With LDA, we obtain for a neutral Se interstitial in LaY4Se5 (space group R-3m) (30-atom cell) a density of states within about 0.4 eV of the Fermi energy of 0.440 states/eV per atom.
With HSEsol, we obtain for the (110) Sc2TiZn3 surface (space group P4/mmm) (4.6 Å slab) a density of states within about 0.2 eV of the Fermi energy of 0.642 states/eV per atom.
Calculations on the (110) CsRb4Br5 surface (space group I4/mmm) (13.9 Å slab) with r2SCAN+D3(BJ) yield a computed energy band gap of 4.89 eV.
Calculations on the (11-20) surface of AuSn2Sb (space group R3m) (4.1 Å film) with PBEsol+D3(BJ) yield a density of states within about 0.2 eV of the Fermi energy of 0.465 states/eV per atom.
With r²SCAN, we obtain for a neutral tin-site vacancy (V_Sn) in Pt9AlSn2 (space group P4/mmm) (24 atoms per supercell, pure elements as reference) a defect formation enthalpy ΔHf of 2.63 eV.
Calculations on the (110) Ca4YSe5 surface (space group I4/m) (13.0 Å slab) with r²SCAN yield a density of states within about 0.2 eV of the Fermi energy of 0.260 states/eV per atom.
Calculations on Y3Sc3RhSi2 (space group P-62m) with optPBE-vdW yield a volume per atom of 22.6 Å^3/atom.
With r²SCAN, we obtain for a (100)-cut slab of MoRu2Ni (thickness ≈ 8 Å, indexed as {11-20} in the underlying hexagonal cell, Pt substituted for the outermost Ni) a vacuum work function of 4.57 eV.
With HSE, we obtain for the (110) surface of TaNb2As (space group I-4) (14.5 Å film) a computed energy band gap of 0.00 eV.
With HSE03, we obtain for the (001) surface of NbV2Ga2 (space group C2/m) (4.8 Å film) a density of states within about 0.2 eV of the Fermi energy of 0.459 states/eV per atom, a near-EF spin polarization of -1.49 % and a largest atomic spin magnetic moment of 2.401 Bohr magnetons.
With HISS, we obtain for BaNi2Si (space group R-3m) a density of states within about 0.2 eV of the Fermi energy of 0.540 states/eV per atom and a Fermi-surface average of vF of 5.650 10⁵ m/s.
With r²SCAN, we obtain for a neutral nickel-site vacancy (V_Ni) (12-fold site) in HfNi6Si4 (space group P-6m2) (33 atoms per supercell, pure elements as reference) a defect formation enthalpy ΔHf of 1.50 eV.
Calculations on Co5Pd2 (space group C2/m) with MGGAC yield a net magnetization of 1.43 μB/atom.
Calculations on InGa2TeSe2 (space group Cm) with MACE-MPA-0+D3(BJ) (machine-learned potential) (remark: without LO-TO splitting) yield a maximum zone-center phonon frequency (no LO-TO splitting) of 271 cm-1.
With HSE, we obtain for the (010) Sr2NiGe2 surface (space group C2/m) (4.3 Å slab) a density of states within about 0.2 eV of the Fermi energy of 0.422 states/eV per atom.
Calculations on a neutral arsenic-on-phosphorus antisite (As_P) (site 4 of 5) in In2Al4P5As (space group P3m1) (48 atoms per supercell, pure elements as reference) with r2SCAN+D3(BJ) yield a defect formation enthalpy ΔHf of 0.13 eV.
With r2SCAN+D3(BJ), we obtain for Se substituting for S in 2H-MoS2 (space group P63/mmc) (1 in 16) a unit-cell edge length a of 3.176 Å, a unit cell dimension c of 12.40 Å, a mean dopant–neighbour distance over the 3 closest atoms of 2.517 Å and an atomic volume change ΔΩ/Ω0 of 0.973 %.
Calculations on SrHf2N3 (space group Immm) with r²SCAN yield a density of states within about 0.4 eV of the Fermi energy of 0.252 states/eV per atom.
With LDA, we obtain for NdRh2P2 (space group P4/nmm) a density of states within about 0.2 eV of the Fermi energy of 1.191 states/eV per atom, a near-EF spin polarization of 60.87 % and a largest atomic spin magnetic moment of 3.516 Bohr magnetons.
With LDA, we obtain for a sheet of HfPt4S2Se8 (space group Cm) (1 layer) an electron affinity (EA) of 4.93 eV.
With GGA-PBEsol, we obtain for a neutral molybdenum-site vacancy (V_Mo) (next to 1 Mo, 4 Ta and 3 W) in Ta3W2Mo4 (space group P-3m1) (36 atoms per supercell, pure elements as reference) a defect formation enthalpy ΔHf of 4.09 eV.
With HSE06+D3(BJ), we obtain for an antimony substitutional on selenium (Sb_Se) (site 2 of 2) in 4H(b)-TaSe2 (sublattice concentration 1/32) (remark: doubtful: the cells may differ in a second way, such as a distortion that only some of them made, so their differences needn't come from the stated change) a density of states within about 0.4 eV of the Fermi energy of 0.414 states/eV per atom.
With LDA, we obtain for a freestanding sheet of VTe4 (space group P4/nbm) (thickness 1 layer) (remark: doubtful) a near-EF spin polarization of 17.92 %.
Calculations on the (100) surface of BaRuIrGe2 (space group I-4m2) (8.5 Å film) with r²SCAN yield a γ_surf of 1.40 J m-2.
With r2SCAN+D3(BJ), we obtain for a freestanding sheet of LaHBr2 (space group P6_3/mmc) (layer count 3) an ionisation energy of 7.42 eV.
Calculations on Mn3Co (space group Fm-3m) with GGA-PBEsol (remark: doubtful) yield a ΘD (elastic) of 511.0 K.
Calculations on the (100) FeCoPt2 surface (space group I4/mmm) (3.8 Å slab) with HSE yield a computed energy band gap of 0.00 eV.
With MACE-MPA-0 (machine-learned potential), we obtain for a neutral tungsten-site vacancy (V_W) in HfWRuC (space group P-6m2) (32 atoms per supercell, pure elements as reference) a defect formation enthalpy ΔHf of 3.34 eV.
With BEEF-vdW, we obtain for the (010) PtAg3 surface (space group C2/m) (5.7 Å slab) a vacuum work function of 4.61 eV.
Calculations on a neutral selenium-site vacancy (V_Se) in PtSeTe (space group P2_1/m) (cell size N_atoms = 24) with GGA-PBEsol yield a density of states within about 0.4 eV of the Fermi energy of 0.382 states/eV per atom.
With r²SCAN, we obtain for the (100) YCu2Ga2 surface (space group P4/nmm) (6.1 Å slab) a vacuum work function of 3.95 eV.
With GGA-PBEsol, we obtain for the (100) surface of CaLaZn (space group I4mm) (7.2 Å film) a density of states within about 0.2 eV of the Fermi energy of 1.216 states/eV per atom.